Simulation summary

[r²SCAN] CoCuAl2 (space group Cmmm), (010) surface, 9.8 Å film: vacuum work function = 4.55 eV